Computed values

[HSE06] HfZrO4 in Pc, Sr on Hf's site next to W on Hf's site, an ordered alloy, in its lowest form at each charge (remark: the supercell may bias an open shell's anisotropy; it may have changed its form; not checked against measurements): (0/-1) charge transition level above the VBM at +1.5% hydrostatic volume change = 3.452 eV, (0/-1) charge transition level above the VBM at +2% biaxial strain in the (001) plane = 3.644 eV